Calculated properties

DFT-HSE06 predicts that NaHTe [R3m] has a calculated band-gap energy of 2.83 eV.
DFT-r2SCAN gives orthorhombic Nb<sub>3</sub>TcCo<sub>2</sub> [Fmm2] a ΔH<sub>f</sub> of -0.08 eV atom⁻¹.
DFT-r2SCAN gives tetragonal LiPd<sub>2</sub>CuH [P4/mmm] a ΔH<sub>f</sub> of -0.29 eV atom⁻¹.
DFT-r2SCAN predicts that orthorhombic MgZnO<sub>2</sub> [Pna2<sub>1</sub>] has a DOS effective mass of electrons m<sub>de</sub> of 0.31 m0, a smallest principal value of the conduction-band effective mass tensor of 0.32 m0, a maximum directional electron effective mass of 0.32 m0, a vertical energy gap from the conduction band edge to the next band up of 4.19 eV, a hole DOS mass of 5.12 m0 and a hole effective mass in the lightest direction of 3.41 m0.
DFT-HSE06 gives trigonal Y<sub>2</sub>GeI<sub>2</sub> [P-3m1] a calculated band-gap energy of 0.52 eV.
DFT-r2SCAN gives rhombohedral TlBO<sub>3</sub> [R-3c] a net magnetic moment μ of 0.00 μ_B/atom.
DFT-r2SCAN gives monoclinic CsSbSe<sub>2</sub> [Cm] a calculated band-gap energy of 0.78 eV.
DFT-r2SCAN predicts that rhombohedral CuTaO<sub>3</sub> [R-3c] has a ΔH<sub>f</sub> of -2.23 eV atom⁻¹.